Simulation summary

Q: What does DFT-r2SCAN give for an ordered alloy with Nb substituting for 1 of 16 Mo atoms in Mo (molybdenum) [Im-3m, No. 229] (neutral Mo<sub>15</sub>Nb supercell, space group Pm-3m) (remark: good to about 1 Å³)?
A: The ΔV per Nb atom vs. the undoped host is 2.2 Å^3.